Simulation summary

A two-dimensional (2D) nanosheet of rhombohedral Bi1 Sb1 Se3 (R3m) (3 layers) was studied in PBE+D3(BJ), where its mean nearest-neighbor separation equals 2.861 Å, its z_max − z_min of the atomic positions equals 25.87 Å and its mean interlayer distance equals 9.464 Å.
Al substituting for Sn in SnGeO4 (P-421m) (1 in 4) was studied in LAK, where its calculated maximum gap around the Fermi energy equals 2.749 eV and its calculated HOMO-LUMO energy gap ΔEHL equals 0.000 eV.